According to LAK on r2SCAN geometries, an O atom (bonded to 2 In, 1 Ga and 1 Zn; 3.35 Å from the defect) at interstitial H (charge +1; as a hydroxyl; nearest metals Ga at 2.3 Å, Ga at 2.4 Å, In at 2.6 Å, Ga at 3.0 Å and Ga at 3.0 Å) in amorphous InGaZnO4 (cooled at 3 K/ps) (remark: such values missed their lab check; a learned potential made the glass) has a ¹⁷O quadrupole coupling C_Q (eQV_zz/h) of 2.05 MHz. At the RPBE ΔSCF on r2SCAN+rVV10 geometries level, an F atom (in F5Mo; bonded to Mo, and to Ru of the surface) of reacted MoF6 (split into F5Mo (on Al and Ru) and F (on Al and Ru)) on bare RuAl(110) (coverage 1.00 per nm²) (remark: its lab check passed, but had no case like this; other products may be lower) shows a F 1s core-level binding energy (CLBE, Fermi-level reference, aligned to one measured peak) of 684.28 eV. According to r2SCAN+rVV10, the etch step (*N)SnF3 + HF(g) + H2O(g) → *NH + H2O(g) + SnF4(g) (HF breaking the last Sn-N back bond, with H2O as the proton's relay; once the site has reacted with 2 HF; Sn in place of the reacting Si atom; the site also has a dative bond to *NH; the site also has a dative bond to *NH2) on β-phase Si3N4 (0001) surface functionalized with NH2 at 6.0 groups/nm² and NH at 6.0 groups/nm² (periodic slab with a lateral area of 1.50 nm²) (remark: not checked against measurements) has an E(slab with both reactants co-adsorbed) − E(slab) − ΣE(isolated molecules) of -1.31 eV, a relative energy of the separated products (separated reactants = 0) of 1.44 eV, an overall reaction energy at the best site identified (reactants and products both separated) of 1.31 eV, a reaction energy from separated reactants to adsorbed products of -1.78 eV and a product desorption energy (total for both gas molecules) of 3.21 eV. At the HSE06 ΔSCF on r2SCAN geometries level, a Zn atom (with a share of the trapped electrons; neighbours O at 1.86, 2.00 and 2.21 Å; nearest metal In at 2.60 Å; 1.64 Å from the defect) at an O vacancy holding one H (charge -1; as H on metal; the missing O was bonded to 1 In, 1 Ga and 2 Zn; nearest metals Zn at 1.6 Å, In at 2.0 Å, In at 2.2 Å, Zn at 2.3 Å and Ga at 3.0 Å) in amorphous In-Ga-Zn oxide (In:Ga:Zn = 4:2:3) (remark: not checked against measurements; a learned potential made the glass; it may ionize in a larger cell; metals trap two of the electrons, and in HSE06 such forms are almost never as stable as charge +1; without the cell's charged background, about 0.2 eV higher per unit of positive charge) shows a XPS chemical shift ΔE_b of the Zn 2p level relative to its mean in the defect-free film of 0.13 eV. At the r2SCAN level, a Sn–Si defect pair (Sn_Hf–Si_Hf) in monoclinic HfO2 (charge +1, C1 symmetry, atom: the defect's Si, with 4 O as neighbours) shows a highest local vibrational mode (LVM) frequency with only this atom allowed to move of 661 cm-1, a ν̃_E (intermediate-stiffness axis, all other atoms fixed) of 610 cm-1 and a lowest principal Einstein frequency of the atom with the rest of the lattice held fixed of 507 cm-1. At the scalar-relativistic r2SCAN level, the isolated neutral N–Kr diatomic system (most stable electronic state found) shows an E(HOMO) at a distance of 2.6 Å of -7.75 eV, an E(HOMO) at a distance of 2.8 Å of -8.16 eV, an E(HOMO) at a distance of 3 Å of -8.44 eV and an E(HOMO) at a distance of 3.25 Å of -8.66 eV. According to ωB97M(2) with measured sublimation enthalpies, the reaction Rh(CH2CHCHCH2)Cp(g) + 1/4 CH3CH2OH(g) → Rh(s) + CpH(g) + CH2CHCHCH2(g) + 1/4 CH2CO(g) (remark: the same calculation in ωB97M-V missed its lab check) has an enthalpy change of the reaction at 298 K of 0.75 eV. According to r2SCAN-D4//PBE0-D3(BJ), the gas-phase reaction BCl3(CO) → BCl3 + CO (remark: this method missed its lab check) has a bond dissociation enthalpy at 298 K of 2.8 kJ/mol. At the ωB97M(2) with measured sublimation enthalpies level, the MoBr4/HCHO process for Mo, MoBr4(g) + 2 HCHO(g) → Mo(s) + 2 CO(g) + 4 HBr(g) (remark: the same calculation in ωB97M-V missed its lab check) shows an enthalpy change of the reaction at 298 K of 0.14 eV. According to LAK ΔSCF on r2SCAN geometries, the O atom (of those within 4 Å) whose 1s level changes most at an O vacancy (charge +2) in amorphous oxide with a metal composition of In:Ga:Zn = 3:1:2 (remark: not checked against measurements; a learned potential made the glass; without the cell's charged background, about 0.2 eV higher per unit of positive charge; some sites include a lasting rearrangement of the glass) has an O 1s XPS binding-energy shift from the element's average in the defect-free film (mean over the 3 sites with a bonding environment of 1 In, 1 Ga and 1 Zn) of 0.38 eV. According to rev-vdW-DF2, the reaction NH3* + Cl* → NH2* + HCl* on Al/Ir-terminated IrAl(110) (remark: not checked against measurements) has a ΔE of reaction with adsorbates at infinite separation of 1.16 eV. According to r2SCAN, the tetragonal polymorph of HfO2 (P42/nmc) with silicon replacing 6.25% of the host cations (in-plane cell vectors of the polar phase's (111) plane scaled by -2% biaxial strain, own orientation of lowest energy, one special quasi-random Hf30Si2O64 cell) (remark: not checked against measurements; the tetragonal cell is distorted, and is tetragonal only on average) has a calculated E_g (counting any defect levels) of 5.08 eV. According to r2SCAN+rVV10, a surface Al atom (bonded to 3 O and H; 0.4 Å above the adsorbate-free surface's top heavy atom) beside intact adsorbed SiH2I2 on Al2O3(0001) (α phase, clean surface) (coverage = 0.73/nm2) (remark: at best metastable, as a reacted form is lower) has a length of the shortest aluminum–oxygen bond of 1.69 Å, a largest bond length d(Al–O) of 1.82 Å and an interatomic distance between bonded Al and H atoms of 1.78 Å. According to RPBE on rescaled r2SCAN geometries, a freestanding [100]-oriented nanowire, 0.8 nm in diameter, of TaAs in I4_1md, #109 (10 atoms per unit cell, composition Ta5As5) (remark: not checked against measurements) has a formation energy per atom relative to the parent bulk crystal at 0 K of 0.701 eV atom⁻¹ and a surface excess energy based on nominal area at 0 K of 1.27 J m-2. At the a collision-limit estimate on CCSD(T)//PBE0-D3(BJ) level, the gas-phase reaction HfF(NMe2)3 → Hf(NMe2)3 + F (remark: not checked against measurements) shows a log₁₀ of the upper-bound high-pressure-limit rate coefficient in s⁻¹ at 200 °C of -58.5, a log₁₀ of the upper-bound high-pressure-limit rate coefficient in s⁻¹ at 300 °C of -45.3 and a log₁₀ of the upper-bound high-pressure-limit rate coefficient in s⁻¹ at 400 °C of -36.0. According to r2SCAN-D4/SMD//B3LYP-D4, the aqueous cleavage of the Si-O bond of Si(C3H7)(OH)2-OSiH3 (a cluster model of a low-k film or a silane's monolayer) by F⁻ (with 3 extra explicit water molecules and 1 M etchant, via an associative route) (remark: this method missed its lab check) has an overall free-energy barrier ΔG‡ (25 °C, largest climb from the reactants or any earlier minimum) of 59.9 kJ/mol and a log10(k_Eyring/s⁻¹) per bond at 25 °C with 1 mol/L etchant of 2.3.